crystal  system  theory  average Lu–O bond length [angstrom]  average Lu–B bond length [angstrom]  shortest intermolecular H···H distance [angstrom]  intermolecular d_min(C···H) [angstrom]  intermolecular d_min(B···H) [angstrom]
solid Lu(C2H12B2N)3(thf) (C2H12B2N has SMILES [BH3-][N+]([BH3-])(C)C)  molecular crystal in the P21/c structure, primitive cell of 4 formula units  rev-vdW-DF2  2.313  2.783  2.17  2.81  2.96